DFT results

SiH* dissociation into H* and Si* on SiCl-covered Rh(111) (SiCl coverage 7.0 nm⁻²), 1.01 nm² cell
functional: harmonic transition-state theory on r²SCAN+rVV10//rev-vdW-DF2
remark: the same calculation in rev-vdW-DF2 missed its lab check on clean surfaces' barriers; the barrier may be too high, as the path starts above the reactants' lowest state; the layer rearranges into a higher form than its reference, and a lower one may exist; the slab's lower magnetic state isn't used
log10 of the forward rate coefficient in s⁻¹ at 200 °C: 2.9
log10 of the forward rate coefficient in s⁻¹ at 300 °C: 4.7
log10 of the forward rate coefficient in s⁻¹ at 400 °C: 6.0
log10(k_rev/s⁻¹) at 300 °C, per site at unit coverages: 4.4

GaEt3 adsorbed on α-cristobalite SiO2(101) with 2.4 OSiMe3 and 2.4 OH per nm², coverage 0.61 per nm², intact
functional: HSE06-D3//r²SCAN+rVV10
remark: not checked against measurements; distant slab atoms move, so it may depend on the cell's size; one of several forms of this termination
adsorption energy (negative if bound): -0.68 eV